DFT results

ordered Sn$_{0.5}$Ge$_{2.5}$N$_4$ (R$\bar{3}$m), under uniaxial strain of +2% in the [1$\bar{1}$00] direction, other dimensions fixed by PET-OMat-S (machine-learned potential) => strain energy 5.332 meV/atom, uniaxial stress σ (positive in tension) 7.814 GPa
NbO$_8$Ta$_2$W (C2/m), (001) in-plane biaxial strain of +1.2% by PET-OMat-S (machine-learned potential) (remark: doubtful: it relaxed to a cell whose proportions differ from the given one's by over 8%) => strain energy 1.781 meV/atom, average in-plane stress (tensile positive) 1.878 GPa
N$_8$Nb$_7$Zr (C2/m), biaxially strained by +2% in the (010) plane, cell otherwise fixed by PET-OMAD-S (machine-learned potential) => strain energy 16.24 meV/atom, average in-plane stress (tensile positive) 11.50 GPa
chalcopyrite CuGaSe$_2$, under uniaxial strain of +3% in the [110] direction, other dimensions fixed by GGA-PBEsol (remark: doubtful) => strain energy 6.686 meV/atom
OSn, 2D sheet, +4% uniaxial strain along the shortest lattice vector, other dimensions fixed by GGA-PBE => strain energy 5.913 meV/atom, 2D uniaxial stress σ (positive in tension) 1.180 N/m
Si$_2$Tc$_2$Th (I4/mmm), (001) in-plane biaxial strain of +1.6% by r2SCAN meta-GGA (remark: doubtful) => strain energy 5.279 meV/atom
CoGeNiSi (Pm), uniaxial strain ε = -1.6% along [100] by MACE-MPA-0 (machine-learned potential) => strain energy 1.811 meV/atom, uniaxial stress σ (positive in tension) -2.944 GPa
zinc-blende InP (F$\bar{4}$3m), (001) in-plane biaxial strain of -2% by GFN1-xTB (tight binding) => strain energy 5.289 meV/atom, average in-plane stress (tensile positive) -1.621 GPa
Co6Cu (R-3m), +1% biaxial strain in the (0001) plane by CHGNet 0.3.0 (machine-learned potential) => strain energy 1.510 meV/atom, average in-plane stress (tensile positive) 2.260 GPa
ordered Hf$_{0.75}$Zr$_{0.25}$O$_2$ (P$\bar{4}$m2), biaxially strained by +3% in the (100) plane, cell otherwise fixed by SevenNet-0 (machine-learned potential) => strain energy 18.68 meV/atom, average in-plane stress (tensile positive) 7.891 GPa
ordered FeS$_{0.5}$Se$_{0.5}$, 2D sheet, uniaxial Δa/a$_0$ = +1.5%, with a the shortest lattice vector by GGA-PBEsol => strain energy 1.139 meV/atom, 2D uniaxial stress σ (positive in tension) 0.916 N/m
GeN$_4$Si$_2$ (R3m), biaxially strained by +3.6% in the (11$\bar{2}$0) plane, cell otherwise fixed by DFT-LDA (remark: doubtful) => strain energy 48.45 meV/atom